DFT results

Compound	Space group	Case	Theory	Remark	Isotropic HFCC of magnesium-25 [MHz]	Anisotropic ²⁵Mg hyperfine coupling constant b (A∥ = a + 2b) [MHz]
MgO	Fm-3m	Ga on Mg's site next to a vacancy of O, charge 0, spin 1/2, about C4v symmetry, nucleus: Mg with 5 O at 2.06 to 2.11 Å, 4.03 Å from the atom with the most spin	PBEsol on HSE06 geometries	the isotropic part lacks core polarization	-40.7	-2.17